Simulation summary

compound  space group  functional  near-Fermi-level density of states (DOS, window half-width ≈ 0.2 eV) [states/eV per atom]
HfTi3Zn2  P4mm  r²SCAN+SOC  0.831